DFT results

When a surface Hf atom (bonded to 6 O, and to Cl of the adsorbate; 1.4 Å below the adsorbate-free surface's top heavy atom; one of 4 alike) beside reacted WCl6 (split into Cl5W (on Hf and O) and Cl (on Hf)) on bare monoclinic HfO2(-111) (coverage 0.76 per nm²) is calculated with r2SCAN+rVV10 (remark: other products may be lower), the d_min(Hf–O) is 2.05 Å, the max. Hf-O bond distance is 2.15 Å and the d(Hf–Cl_ads) is 2.66 Å.